Computed values

sX-LDA run on BaCaOsO6 (space group P3) (remark: doubtful: it includes the strain energy of another functional's geometry) finished: ΔH_mix relative to Ca2OsO6 (P-3) and Ba2OsO6 (P-3) = 31.89 meV atom⁻¹